Computed values

We ran rev-vdW-DF2 on a neutral Pt-site vacancy (next to 6 Se) in Pt2Se3 in C2/m (30-atom simulation cell, Se-rich chemical potentials) and found that its E_f is 2.0 eV. We ran MACE-MPA-0 (machine-learned potential) on Ti2NbVPt12 in I4/mmm and found that its shear sound speed (polycrystalline) is 2.492 km/s and its Debye temperature from elastic wave velocities is 333.2 K. We ran HSE06 on a MnOF2(010) slab in P2_1/c (7.4 Å thick) and found that its net magnetization is 1.0 μ_B/atom. We ran r²SCAN on a SrTiN2(100) slab in P4/nmm (13.5 Å thick) and found that its valence band maximum below the vacuum level is 3.5 eV. When a Si substitutional on Ga (site 4 of 5) in In3Ga5Se6S2 in Pm (substituted fraction x = 1/10) is calculated with HISS, the calculated width of the largest electronic gap close to EF is 1.253 eV and the calculated HOMO-LUMO energy gap ΔEHL is 0.000 eV. When the (11-20) surface of HfZr2MoC4 in R3m (6.5 Å film) is calculated with r2SCAN+SOC, the electronic DOS in a window of about ±0.2 eV centered on the Fermi energy is 0.354 states/eV per atom. We ran PBEsol on a Ta5W6Mo(001) slab in Immm (13.5 Å thick) and found that its E_surf is 3.2 J/m^2. We ran PBEsol on a Ti4Ru5Ga(110) slab in P4/mmm (6.5 Å thick) and found that its electronic DOS in a window of about ±0.2 eV centered on the Fermi energy is 0.866 states/eV per atom. We ran PBEsol on an Ag substitutional on Pt in Fe6PtNi2 in C2/m (substituted fraction x = 1/4) and found that its electronic DOS in a window of about ±0.4 eV centered on the Fermi energy is 1.016 states/eV per atom, its spin polarization around the Fermi energy is -21.33 %, its cell spin magnetic moment is 66.59 μB and its largest single-site spin moment (m_max) is 2.631 μB. When a Cl substitutional on Se in BaLaCuS2Se in Cmcm (substituted fraction x = 1/6) is calculated with PBEsol, the substitution energy E_sub is 0.2 eV. We ran PBEsol on Sc2IrNi2Pt in C2/m and found that its shear sound speed (polycrystalline) is 2.678 km/s and its Debye temperature from elastic wave velocities is 363.0 K. We ran LDA on a neutral Ca vacancy in Ca2CoIn8 in P4/mmm (33-atom cell) and found that its electronic DOS in a window of about ±0.4 eV centered on the Fermi energy is 0.520 states/eV per atom. We ran rev-vdW-DF2 on neutral Ga on the Pd site in CaRuPd2Ga4 in R-3m (32-atom cell, chemical potentials of the pure elements) (remark: doubtful: it includes the strain energy of another functional's geometry) and found that its E_f is 0.9 eV. We ran MACE-MPA-0 (machine-learned potential) on a CaNiCN(100) slab in P4/nmm (5.1 Å thick) and found that its E_surf is 1.1 J/m^2. When Br substituting for S in Mg4STe3 in Pmn21 (1 in 4) is calculated with r2SCAN+D4, the substitution energy E_sub is 2.5 eV. When a neutral La-site vacancy in LaTa2Ir2 in I4/mmm (25-atom supercell) is calculated with r2SCAN+SOC, the electronic DOS in a window of about ±0.4 eV centered on the Fermi energy is 0.615 states/eV per atom.